Calculated properties

Formula & Symmetry & System & Functional & Remark & Result \\
\hline
zinc-blende CdTe & F-43m & vacancy of Te next to interstitial H, charge +1, atom: Cd with 1 H at 1.95 Å and 3 Te at 2.84 to 2.96 Å, 1.9 Å from the defect & PBEsol ΔSCF on r2SCAN geometries & such values missed their lab check, which had only other elements & core-level Cd 3d binding-energy shift (relative to the perfect crystal) 0.37 eV \\
wurtzite GaN & - & nearest-neighbor Cd$_{\mathrm{Ga}}$–Ga$_{\mathrm{i}}$ pair, charge 0, atom: Cd with 4 N at 2.12 to 2.29 Å and 1 Ga at 2.71 Å, part of the defect & r2SCAN ΔSCF & such values missed their lab check, which had only other elements & core-level Cd 3d binding-energy shift (relative to Cd on Ga's site at charge -1) 0.99 eV; initial-state part of the Cd 3d shift (relative to Cd on Ga's site at charge -1) 1.04 eV; final-state (screening) part of the Cd 3d shift (relative to Cd on Ga's site at charge -1) -0.05 eV \\